Computed values

Within derived from harmonic phonons (r²SCAN+U, with PBE+U's Born charges), rhombohedral lanthanum chromium fluoride (LaCrF6) in R-3, rhombohedral is found to have a harmonic CV per unit volume at 298 K from r2SCAN with a Hubbard U correction of 2.91 MJ/(m³·K).